Simulation summary

At the r²SCAN+rVV10 with HSE06 band edges level, F-43m GaP(110) on P-4m2 AlGaAs2(100) [zincblende (110)], fit 3 (remark: this method missed its lab check) shows a valence offset (film less substrate) of -0.22 eV and a conduction offset (film less substrate) of 0.25 eV.

At the r²SCAN+rVV10 level, the tetragonal ZnSiAs₂(110)/cubic ZnS(110) heterojunction (remark: not checked against measurements) shows a valence offset (film less substrate) of 1.38 eV and a conduction offset (film less substrate) of 0.00 eV.

At the HSE level, the tetragonal CuGaSe₂(101)/tetragonal ZnGeAs₂(101) heterojunction, lattice match 2 (remark: this method missed its lab check) shows a valence offset (film less substrate) of -0.77 eV and a conduction offset (film less substrate) of -0.45 eV.

According to r²SCAN+rVV10 with HSE06 band edges, the tetragonal BaTiO₃(110)/rock-salt CdO(100) heterojunction has a valence offset (film less substrate) of -1.29 eV and a conduction offset (film less substrate) of 1.11 eV.

According to r²SCAN+rVV10 with HSE06 band edges, the tetragonal SnF₄(001)/tetragonal ScPO₄(110) heterojunction has a valence offset (film less substrate) of -3.08 eV and a conduction offset (film less substrate) of -4.25 eV.

According to r²SCAN+rVV10 with HSE06 band edges, the trigonal GeO₂(101̄0)/rhombohedral MnTiO₃(011̄2) heterojunction has a valence offset (film less substrate) of -2.81 eV and a conduction offset (film less substrate) of -0.73 eV.

According to r²SCAN+rVV10, I-42d CuAlSe2(101) on I-42d CuInS2(101), fit 3 (remark: this method missed its lab check) has a valence offset (film less substrate) of -0.29 eV and a conduction offset (film less substrate) of 0.88 eV.

At the r²SCAN+rVV10 with HSE06 band edges level, the hexagonal CdSe(101̄0)/orthorhombic Ag₂O₃(110) heterojunction shows a valence offset (film less substrate) of 0.88 eV and a conduction offset (film less substrate) of 0.64 eV.

At the r²SCAN+rVV10 with HSE06 band edges level, Cm ScAl3N4(010) [wurtzite (11-20)] on R-3m GeSb2Te4(0001) shows a valence offset (film less substrate) of -1.50 eV.

At the r²SCAN+rVV10 with HSE06 band edges level, F-43m GaN(110) on Pnma Ca3SiO(001) shows a valence offset (film less substrate) of -2.31 eV and a conduction offset (film less substrate) of 0.14 eV.

At the r²SCAN+rVV10 with HSE06 band edges level, the trigonal ZrS₂(0001)/trigonal ThCu₂P₂(0001) heterojunction shows a valence offset (film less substrate) of -0.85 eV and a conduction offset (film less substrate) of 0.48 eV.

At the r²SCAN+rVV10 with HSE06 band edges level, I-42d ZnGeAs2(110) on P-4m2 AlInP2(100) [zincblende (110)] (remark: not checked against measurements) shows a valence offset (film less substrate) of 0.80 eV and a conduction offset (film less substrate) of -0.37 eV.